With HSE06, we obtain for CuHTe (space group P-1) a calculated energy gap of 0.0 eV.
With HSE06, we obtain for ordered GaSe₀.₇₅S₀.₂₅ (space group No. 186) a calculated energy gap of 2.0 eV.
Calculations on C5H9N3O2 (space group P21/c) with HSE06 yield a calculated energy gap of 5.7 eV.
With r2SCAN, we obtain for Rh4SnGe3 (space group Pm) a calculated energy gap of 0.0 eV.
Calculations on Y₈IrIn₃ (space group No. 186) with r2SCAN yield a calculated energy gap of 0.0 eV.
Calculations on Ni₄Pt (space group No. 87) with HSE06 yield a calculated energy gap of 0.0 eV.
With HSE06, we obtain for BaPd2Sb2 (space group P21/m) a calculated energy gap of 0.0 eV.
Calculations on SrPtGe2Si (space group I4mm) with HSE06 yield a calculated energy gap of 0.0 eV.
Calculations on Ag₂Te₂Se (space group No. 2) with HSE06 yield a calculated energy gap of 0.0 eV.
Calculations on wadeite-type K₂SnSi₃O₉ with HSE06 yield a calculated energy gap of 6.0 eV.
Calculations on Mn₄CrS₈ (space group No. 166) with r2SCAN yield a calculated energy gap of 0.0 eV.
Calculations on C₁₀H₁₈O₄S₂ (space group No. 14) with HSE06 yield a calculated energy gap of 5.9 eV.
With r2SCAN, we obtain for Pt₃Bi₂Sb (space group No. 63) a calculated energy gap of 0.0 eV.
Calculations on orthorhombic gersdorffite (NiAsS) with HSE06 yield a calculated energy gap of 0.0 eV.
With r2SCAN, we obtain for Y2Cu12Al5 (space group R-3m) a calculated energy gap of 0.0 eV.
Calculations on Co₅FeO₁₂ (space group No. 12) with r2SCAN+U+rVV10 yield a calculated energy gap of 1.1 eV.
With HSE06, we obtain for Sr₃Ag₂O₄Br₂ (space group No. 139) a calculated energy gap of 0.0 eV.
Calculations on TeS (space group No. 1) with GW (G₀W₀@r2SCAN) yield a calculated energy gap of 1.5 eV.
Calculations on Fe₂ZrIn (space group No. 51) with r2SCAN yield a calculated energy gap of 0.0 eV.
With HSE06, we obtain for Ce3As2N2 (space group C2/m) a calculated energy gap of 0.7 eV.
Calculations on KIrSi (space group No. 129) with HSE06 yield a calculated energy gap of 0.0 eV.
Calculations on Cs₂K₃NpS₆ (space group No. 12) with r2SCAN+rVV10 yield a calculated energy gap of 0.5 eV.
With HSE06, we obtain for NaInTeS (space group No. 9) a calculated energy gap of 2.4 eV.
Calculations on Th₂S₅ (space group No. 60) with r2SCAN yield a calculated energy gap of 2.1 eV.